DFT results

Crystal & Theory & Remark & H(TS) − H(separated reactants) at 298 K on the doublet (S = 1/2) surface [kJ mol⁻¹] \\
\hline
gas-phase abstraction reaction of SiBr$_4$ with SiH$_3$ to give SiBr$_3$ and SiH$_3$Br & CCSD(T)//ωB97X-D3(BJ) & the same calculation in ωB97M-V missed its lab check on activation energies; its basis overbinds saddles with such heavy atoms, so the barrier is probably too low & 38.1 \\